First-principles data

At the HSE06 on r²SCAN+rVV10 geometries level, perovskite SrTiO3 with 3 Sn for Ti in 8 formula units (one quasi-random cell, stress-free) (remark: not checked against measurements) shows a ΔEf w.r.t. 0.625 SrTiO3 + 0.375 SrSnO3 (both perovskite) of 38.4 meV per formula unit.